## cristobalite-type BAsO$_{4}$, Fe-for-As substitution ($\mathrm{Fe_{As}}$)
r²SCAN with HSE06 band edges results
remark: further charges may be stable
unpaired electrons (charge +2): 1
unpaired electrons (charge +1): 2
unpaired electrons (charge -1): 4
unpaired electrons (charge -2): 5
unpaired electrons (charge -4): 5